DFT results

- CH3CH2OH on F-precovered Rh(111) (9.9 F/nm²), surface cell area 1.01 nm²: rev-vdW-DF2 smallest bond length between O of the adsorbate and Rh of the surface 2.06 angstrom, d_C–H of the adsorbed species 1.10 angstrom, d(C–C) in the adsorbate 1.51 angstrom, d_C–O of the adsorbed species 1.47 angstrom, d_O–H of the adsorbed species 1.01 angstrom